First-principles data

hexagonal PtYSi (P-6m2, no. 187)
functional: DFT-r2SCAN
net magnetization: 0.00 μB per atom

monoclinic Li6BN3 (Cm, no. 8)
functional: DFT-r2SCAN
net magnetization: 0.00 μB per atom

rhombohedral Os2Fe2Ti3Si (R-3m, no. 166)
functional: DFT-r2SCAN
net magnetization: 0.00 μB per atom

tetragonal TcKP (P4/nmm, no. 129)
functional: r2SCAN+rVV10
remark: the magnetic order is undecided
net magnetization: 0.00 μB per atom

trigonal Mg2GeTeBr4 (P-3m1, no. 164)
functional: DFT-r2SCAN
net magnetization: 0.00 μB per atom

cubic MnLiC (F-43m, no. 216)
functional: DFT-r2SCAN
net magnetization: 0.00 μB per atom

cubic Ta2NaRbO6 (Fm-3m, no. 225)
functional: DFT-r2SCAN
net magnetization: 0.00 μB per atom

TiWB2 (I41md)
functional: DFT-r2SCAN
net magnetization: 0.00 μB per atom

monoclinic MoTiFeSe4 (Cm, no. 8)
functional: DFT-r2SCAN
remark: the magnetic order is undecided
net magnetization: 0.00 μB per atom

cotunnite-type calcium hydride
functional: r2SCANh
net magnetization: 0.00 μB per atom

Li2B4O7 (Imm2)
functional: DFT-r2SCAN
net magnetization: 0.00 μB per atom

monoclinic ZnLu4Sr2O9 (C2/m, no. 12)
functional: DFT-r2SCAN
net magnetization: 0.00 μB per atom

rhombohedral VLi3H6 (R-3, no. 148)
functional: DFT-r2SCAN
net magnetization: 0.00 μB per atom

half-Heusler PtScSb (F-43m, no. 216)
functional: r2SCAN+rVV10
net magnetization: 0.00 μB per atom

rhombohedral PdMgBr6 (R3, no. 146)
functional: vdW-DF-cx
net magnetization: 0.00 μB per atom

orthorhombic BaThO3 (barium thorate) (Pnma, no. 62)
functional: DFT (LDA)
net magnetization: 0.00 μB per atom

Mo2NiC2 (I4/mmm)
functional: DFT-r2SCAN
net magnetization: 0.00 μB per atom

orthorhombic Ag4KF4 (Cmmm, no. 65)
functional: DFT-r2SCAN
net magnetization: 0.00 μB per atom

LiLuGeO4 (I-4)
functional: DFT-r2SCAN
net magnetization: 0.00 μB per atom

AcSn2IBr6 (P21/m)
functional: r2SCAN+rVV10
net magnetization: 0.00 μB per atom

trigonal SnZrCl6 (P-31c, no. 163)
functional: DFT-r2SCAN
net magnetization: 0.00 μB per atom

orthorhombic Pr2CaO4 (Pbam, no. 55)
functional: DFT-r2SCAN
remark: 4f moments left out
net magnetization: 0.00 μB per atom

Rb2Cr3O6 (P-31m)
functional: PBE+U
remark: the magnetic order is undecided
net magnetization: 0.73 μB per atom

orthorhombic CrO2F2 (chromyl fluoride) (Fdd2, no. 43)
functional: r2SCAN+rVV10
net magnetization: 0.00 μB per atom